Simulation summary

Within r²SCAN+D3(BJ), Si substituting for S (site 1 of 3) in 6H-ZnS [P63mc] (1 in 24) is found to have a substitutional energy of 5.0 eV.
Within AM05, Cd substituting for Zn (site 2 of 3) in Sr2AuZn4Sn3 [C222] (1 in 12) (remark: doubtful: it includes the strain energy of another functional's geometry) is found to have a substitutional energy of 0.1 eV.
A substitutional Te impurity at the S site in Cu2ZnAsS4 [I-42m] (1 in 16) was studied in PET-OMat-S (machine-learned potential), where its substitutional energy equals 0.6 eV.
A substitutional Ru impurity at the Cu site (site 2 of 2) in famatinite-type Cu3AsSe4 (1 in 12) was studied in PET-MAD-S 1.6 (machine-learned potential), where its substitutional energy equals 0.9 eV.
Within PET-OMAD-S (machine-learned potential), a substitutional Sb impurity at the Ta site in K3HfTa2O9 [P-3m1] (1 in 6) is found to have a substitutional energy of 5.6 eV.
Within PET-MAD-S 1.6 (machine-learned potential), Rb substituting for Cs in CsTlIn2I4 [P2/m] (1 in 4) is found to have a substitutional energy of 0.0 eV.
A substitutional vanadium impurity at the Nb site (7-fold site) in Nb5Se4 [I4/m] (1 in 15) was studied in DFT-HSE06, where its substitutional energy equals 0.4 eV.
A substitutional Al impurity at the Ge site (site 5 of 5) in Ge13Si [R3] (1 in 52) was studied in DFT-r2SCAN (remark: doubtful), where its substitutional energy equals 0.3 eV.
Within HSE06+D3(BJ), a substitutional Zn impurity at the Au site in AuF2 (gold difluoride) [Cmce] (1 in 8) (remark: doubtful: it includes the strain energy of another functional's geometry) is found to have a substitutional energy of -5.0 eV.
Within DFT-HSE06, a substitutional Cr impurity at the Mo site in MoCuAl4 [P4/mmm] (1 in 4) is found to have a substitutional energy of -0.2 eV.
A substitutional Mn impurity at the Co site in LaCoPdSb2 [Cmme] (1 in 6) was studied in DFT-r2SCAN (remark: doubtful), where its substitutional energy equals 0.3 eV.
Within DFT-PBEsol, a substitutional Sb impurity at the Sn site in SrMg6Sn2 [P4/mmm] (1 in 8) is found to have a substitutional energy of -0.3 eV.